DFT results

Calculations on an isolated pair of neutral He and Br atoms (lowest electronic state found, positive if the Br end is positive) with scalar-relativistic r2SCAN yield a dipole moment function μ(R) at R = 2.2 Å of -0.34 D, a dipole moment function μ(R) at R = 2.4 Å of -0.22 D, a dipole moment function μ(R) at R = 2.6 Å of -0.14 D and a dipole moment function μ(R) at R = 2.8 Å of -0.09 D.
Calculations on the gas-phase formation of SiHCl2I and SiH3I from SiH2Cl2 and SiH2I2 via ligand exchange with transition-state theory with Eckart tunneling on CCSD(T)//ωB97X-D3(BJ) (remark: not checked against measurements; its basis overbinds saddles with such heavy atoms, so the barrier is probably too low) yield a common logarithm of the high-pressure limiting rate coefficient in cm³ molecule⁻¹ s⁻¹ at 100 °C of -40.3, a common logarithm of the high-pressure limiting rate coefficient in cm³ molecule⁻¹ s⁻¹ at 200 °C of -34.9, a common logarithm of the high-pressure limiting rate coefficient in cm³ molecule⁻¹ s⁻¹ at 300 °C of -31.3 and a common logarithm of the high-pressure limiting rate coefficient in cm³ molecule⁻¹ s⁻¹ at 400 °C of -28.8.